DFT results

[PBE] Zn4Sr3Sb4 (space group C2/m, No. 12), neutral zinc vacancy defect (VZn), relative to the pure elements, supercell of 33 atoms (remark: doubtful: it includes the strain energy of another functional's geometry): defect formation energy = -0.7 eV
[PET-OMat-S+D3(BJ) (machine-learned potential)] HfSSe (space group P2/m, No. 10), ultrathin sheet, number of layers: 2: cleavage energy = 0.4 J/m^2
[PBEsol] AlIn5Sb6 (space group Pmm2, No. 25), neutral indium antisite on the antimony site (InSb) (site 3 of 4), relative to the pure elements, supercell of 24 atoms: defect formation energy = 1.3 eV
[PBE+D3(BJ)] TiVP2S6 (space group C2), sheet, 2 layers (remark: doubtful): cleavage energy = 0.4 J/m^2
[r2SCAN+rVV10] Al2AgNi (space group R-3m, No. 166): N(E) within ~0.2 eV of EF = 0.350 states/eV per atom, mean carrier speed at the Fermi energy = 7.652 10⁵ m/s
[PBE] cubic barium fluoride(1 1 1) slab, 3.6 Å slab: γ_surf = 0.3 J/m^2 [observed: surface energy = 0.28 J/m² (single crystal, (111) face, low temperature, cleavage)]
[r2SCAN] Al4BiLa3O12 (space group Im-3m, No. 229): atomic volume = 11 Å3/atom
[LAK] GaAlN2 (space group R3m), (11-20) surface, 9.4 Å film: ionisation energy = 5.9 eV
[PBE] SiGeO4(1 0 0) slab (space group P2_1, No. 4), 8.8 Å slab: ionisation energy = 7.1 eV
[PET-OMat-S (machine-learned potential)] CoMnS2 (space group P-3m1, No. 164): K0 = 57 GPa
[r2SCAN] Al4Cu2CoIr (space group Cmm2, No. 35), neutral aluminum vacancy defect (VAl) (site 3 of 3), relative to the pure elements, supercell of 32 atoms (remark: doubtful: it includes the strain energy of another functional's geometry): defect formation energy = 2.9 eV
[PBEsol] TiP-type HfAs: E_form = -1.1 eV atom⁻¹
[r2SCAN+D3(BJ)] ReMoW2S8 (space group Pm, No. 6), ultrathin sheet, number of layers: 2: N(E) within ~0.2 eV of EF = 0.362 states/eV per atom
[PBEsol] Al7Pt (space group Fmmm, No. 69): N(E) within ~0.4 eV of EF = 0.327 states/eV per atom
[PBEsol] γ-zirconium monohydride(1 0 1) slab, 5.4 Å slab (remark: doubtful: it includes the strain energy of another functional's geometry): γ_surf = 1.7 J/m^2
[LDA] MnAu4 (space group I4/m), (110) surface, 13.7 Å film: magnetization M = 0.8 μB per atom